First-principles data

crystal & case & functional & remark & Bader charge of the reacting Pt atom at the transition state [e] & Bader charge of the reacting Mo atom at the transition state [e] & Bader charge of the reacting Cl atom at the transition state [e] \\
\hline
clean Pt(111) & reaction MoO2Cl2 → MoO2Cl* + Cl* (dissociative adsorption), 1.07 nm² surface cell & r2SCAN+rVV10 & its electronic state is in doubt; the saddle covers only a later part of the step; the saddle may be that of another motion & 0.10 & 2.16 & -0.38 \\